| Formula | Space group | Case | measured | Theory | Remark | Result |
|---|---|---|---|---|---|---|
| MnS (manganese monosulfide) | R-3m | Cu(Mn), on 1 of 14 sublattice sites | - | DFT (PBEsol) | - | M_tot per cell 4 μ_B; largest single-site spin moment (m_max) 3.916 μ_B |
| Sc10InGaN12 | C2/m | - | - | hybrid DFT (HSE06) | doubtful: it includes the strain energy of another functional's geometry | mixing enthalpy with respect to P2/m Sc5InN6 and P2/m Sc5GaN6 2.863 meV per atom |
| CuCrF4 | Cmmm | - | - | DFT (PBEsol) | - | total magnetic moment per atom 0.50 μB per atom |
| NiFe | P-6m2 | (11-20) surface, 7.4 Å film | - | DFT (PBEsol) | - | surface energy γ 2.63 J m⁻² |
| ZrCrN2 | P-6m2 | - | - | DFT (PBEsol) | - | total magnetic moment per atom 0.42 μB per atom |
| half-Heusler ZrCoSb | - | (110) surface, d_slab = 10.8 Å | - | DFT (PBEsol) | doubtful: it includes the strain energy of another functional's geometry | surface energy γ 1.97 J m⁻² |
| Li2PdO2 | Immm | - | - | AM05 | - | theoretical Eg^dir 1.607 eV |
| RhO2 | P42/mnm | - | - | DFT (PBEsol) | - | theoretical bandgap energy 0.00 eV |
| ordered Al0.75In0.25 | I4/mmm | neutral In(Al) (site 1 of 2), 36 atoms per supercell | - | DFT (PBE) | - | average outward movement of the atoms coordinating the defect site 0.103 angstrom; largest displacement magnitude among host-lattice atoms 0.201 angstrom |
| HfZrSn2S8 | Pm | sheet, 1 layer | - | optB88-vdW | - | conduction band minimum below the vacuum level 5.60 eV |
| α-germanium(II) selenide | - | isolated sheet, 4L | - | DFT-LDA | - | energy of cleavage 0.46 J m⁻² |
| InGa5As2Sb4 | P1 | neutral As-on-Sb antisite (site 1 of 4), 24-atom cell | - | DFT (PBE) | - | average outward movement of the atoms coordinating the defect site -0.115 angstrom; largest displacement magnitude among host-lattice atoms 0.146 angstrom |
| ordered AlP0.4As0.6 | R3m | (11-20) surface, d_slab = 4.0 Å | - | rSCAN | - | conduction band minimum below the vacuum level 3.73 eV |
| wurtzite magnesium monoxide | P63mc | (10-10) surface, d_slab = 5.7 Å | bulk MgO (Fm-3m): band gap 7.77 eV | MS2 | - | theoretical Eg^dir 3.304 eV |
| TiVO4 | P-421m | - | - | DFT (PBEsol) | - | volume 10.0 Å³/atom |
| TaW3Ag | Cm | - | - | DFT (PBEsol) | - | density of electronic states g(E) within roughly 0.2 eV on either side of the Fermi level 0.635 states/eV per atom |